{"compound": "cubic K2Sn2O3", "method": "AMSET without the carriers' screening of phonons (r2SCAN's bands fitted to HSE06's, with spin-orbit coupling)", "mobility of electrons at 900 K by AMSET [cm²/(V s)]": 6, "peak power factor with electrons at 900 K by AMSET [μW/(cm K²)]": 15.2, "Seebeck coefficient with 10¹⁹ electrons per cm³ at 900 K by AMSET [μV/K]": -476, "peak figure of merit with electrons at 900 K for an assumed lattice": 0.66, "mobility of electrons at 900 K by AMSET along the second-best axis [cm²/(V s)]": 6, "rate at which polar phonons scatter electrons in the pure crystal at 900 K [per ps]": 298.9}
{"compound": "Cu2AlBS4", "space_group": "I-4", "method": "AMSET without the carriers' screening of phonons (r2SCAN's bands fitted to HSE06's, with spin-orbit coupling)", "mobility of electrons at 900 K by AMSET [cm²/(V s)]": 38, "peak power factor with electrons at 900 K by AMSET [μW/(cm K²)]": 23.2, "Seebeck coefficient with 10¹⁹ electrons per cm³ at 900 K by AMSET [μV/K]": -374, "peak figure of merit with electrons at 900 K for an assumed lattice": 0.80, "mobility of electrons at 900 K by AMSET along the second-best axis [cm²/(V s)]": 41, "rate at which polar phonons scatter electrons in the pure crystal at 900 K [per ps]": 86.9}
{"compound": "LaVN3", "space_group": "P2_1/c, monoclinic", "system": "temperature: 900, bands: hse06, carriers: electrons, doping: 19", "method": "AMSET without the carriers' screening of phonons (r2SCAN's bands fitted to HSE06's, with spin-orbit coupling)", "mobility of electrons at 900 K by AMSET [cm²/(V s)]": 1, "mobility of electrons at 900 K by AMSET along the second-best axis [cm²/(V s)]": 1, "share of polar phonons in the pure crystal's scattering of electrons at 900 K [%]": 96, "rate at which polar phonons scatter electrons in the pure crystal at 900 K [per ps]": 656.3, "mobility with 10¹⁹ electrons per cm³ at 900 K by AMSET [cm²/(V s)]": 1, "conductivity with 10¹⁹ electrons per cm³ at 900 K by AMSET [S/cm]": 1}
{"compound": "SbAs3Te6", "space_group": "P2_1/m, monoclinic", "method": "AMSET without the carriers' screening of phonons (r2SCAN's bands fitted to HSE06's, with spin-orbit coupling)", "mobility of electrons at 900 K by AMSET [cm²/(V s)]": 19, "peak power factor with electrons at 900 K by AMSET [μW/(cm K²)]": 8.2, "Seebeck coefficient with 10¹⁹ electrons per cm³ at 900 K by AMSET [μV/K]": -318, "peak figure of merit with electrons at 900 K for an assumed lattice": 0.55, "mobility of electrons at 900 K by AMSET along the second-best axis [cm²/(V s)]": 11, "rate at which polar phonons scatter electrons in the pure crystal at 900 K [per ps]": 156.1}
{"compound": "ordered AlSb0.125As0.875", "space_group": "F-43m, cubic", "method": "AMSET without the carriers' screening of phonons (r2SCAN's bands fitted to HSE06's, with spin-orbit coupling)", "mobility of electrons at 900 K by AMSET [cm²/(V s)]": 81, "peak power factor with electrons at 900 K by AMSET [μW/(cm K²)]": 27.4, "Seebeck coefficient with 10¹⁹ electrons per cm³ at 900 K by AMSET [μV/K]": -310, "peak figure of merit with electrons at 900 K for an assumed lattice": 0.78, "mobility of electrons at 900 K by AMSET along the second-best axis [cm²/(V s)]": 81, "rate at which polar phonons scatter electrons in the pure crystal at 900 K [per ps]": 58.6}
{"compound": "ordered Ge0.125Si0.875O2", "space_group": "Immm, orthorhombic", "method": "AMSET without the carriers' screening of phonons (r2SCAN's bands fitted to HSE06's, with spin-orbit coupling)", "mobility of electrons at 900 K by AMSET [cm²/(V s)]": 9, "peak power factor with electrons at 900 K by AMSET [μW/(cm K²)]": 1.8, "Seebeck coefficient with 10¹⁹ electrons per cm³ at 900 K by AMSET [μV/K]": -307, "peak figure of merit with electrons at 900 K for an assumed lattice": 0.15, "mobility of electrons at 900 K by AMSET along the second-best axis [cm²/(V s)]": 10, "rate at which polar phonons scatter electrons in the pure crystal at 900 K [per ps]": 313.9}
{"compound": "MgSnP2", "space_group": "I-42d, tetragonal", "system": "temperature: 900, bands: hse06, carriers: electrons, doping: 19", "method": "AMSET without the carriers' screening of phonons (r2SCAN's bands fitted to HSE06's, with spin-orbit coupling)", "mobility of electrons at 900 K by AMSET [cm²/(V s)]": 72, "mobility of electrons at 900 K by AMSET along the second-best axis [cm²/(V s)]": 72, "share of polar phonons in the pure crystal's scattering of electrons at 900 K [%]": 92, "rate at which polar phonons scatter electrons in the pure crystal at 900 K [per ps]": 70.2, "mobility with 10¹⁹ electrons per cm³ at 900 K by AMSET [cm²/(V s)]": 52, "conductivity with 10¹⁹ electrons per cm³ at 900 K by AMSET [S/cm]": 84}
{"compound": "K2SnSe3", "space_group": "P-1, triclinic", "method": "AMSET without the carriers' screening of phonons (r2SCAN's bands fitted to HSE06's, with spin-orbit coupling)", "mobility of electrons at 900 K by AMSET [cm²/(V s)]": 3, "peak power factor with electrons at 900 K by AMSET [μW/(cm K²)]": 1.5, "Seebeck coefficient with 10¹⁹ electrons per cm³ at 900 K by AMSET [μV/K]": -395, "peak figure of merit with electrons at 900 K for an assumed lattice": 0.13, "mobility of electrons at 900 K by AMSET along the second-best axis [cm²/(V s)]": 3, "rate at which polar phonons scatter electrons in the pure crystal at 900 K [per ps]": 614.3}
{"compound": "BaMgO2", "space_group": "P3_121, trigonal", "method": "AMSET without the carriers' screening of phonons (r2SCAN's bands fitted to HSE06's, with spin-orbit coupling)", "mobility of electrons at 900 K by AMSET [cm²/(V s)]": 5, "peak power factor with electrons at 900 K by AMSET [μW/(cm K²)]": 1.9, "Seebeck coefficient with 10¹⁹ electrons per cm³ at 900 K by AMSET [μV/K]": -327, "peak figure of merit with electrons at 900 K for an assumed lattice": 0.15, "mobility of electrons at 900 K by AMSET along the second-best axis [cm²/(V s)]": 5, "rate at which polar phonons scatter electrons in the pure crystal at 900 K [per ps]": 642.1}
{"compound": "Zn2TaN3", "space_group": "Cmc2_1, orthorhombic", "method": "AMSET without the carriers' screening of phonons (r2SCAN's bands fitted to HSE06's, with spin-orbit coupling)", "mobility of electrons at 900 K by AMSET [cm²/(V s)]": 7, "peak power factor with electrons at 900 K by AMSET [μW/(cm K²)]": 7.7, "Seebeck coefficient with 10¹⁹ electrons per cm³ at 900 K by AMSET [μV/K]": -426, "peak figure of merit with electrons at 900 K for an assumed lattice": 0.41, "mobility of electrons at 900 K by AMSET along the second-best axis [cm²/(V s)]": 4, "rate at which polar phonons scatter electrons in the pure crystal at 900 K [per ps]": 271.9}
{"compound": "Ag2MgSiS4", "space_group": "I-42m, tetragonal", "method": "AMSET without the carriers' screening of phonons (r2SCAN's bands fitted to HSE06's, with spin-orbit coupling)", "mobility of electrons at 900 K by AMSET [cm²/(V s)]": 35, "peak power factor with electrons at 900 K by AMSET [μW/(cm K²)]": 4.7, "Seebeck coefficient with 10¹⁹ electrons per cm³ at 900 K by AMSET [μV/K]": -268, "peak figure of merit with electrons at 900 K for an assumed lattice": 0.33, "mobility of electrons at 900 K by AMSET along the second-best axis [cm²/(V s)]": 35, "rate at which polar phonons scatter electrons in the pure crystal at 900 K [per ps]": 157.8}
{"compound": "ordered ZnSe0.75S0.25", "space_group": "R3m, rhombohedral", "method": "AMSET without the carriers' screening of phonons (r2SCAN's bands fitted to HSE06's, with spin-orbit coupling)", "mobility of electrons at 900 K by AMSET [cm²/(V s)]": 72, "peak power factor with electrons at 900 K by AMSET [μW/(cm K²)]": 4.9, "Seebeck coefficient with 10¹⁹ electrons per cm³ at 900 K by AMSET [μV/K]": -214, "peak figure of merit with electrons at 900 K for an assumed lattice": 0.35, "mobility of electrons at 900 K by AMSET along the second-best axis [cm²/(V s)]": 73, "rate at which polar phonons scatter electrons in the pure crystal at 900 K [per ps]": 126.8}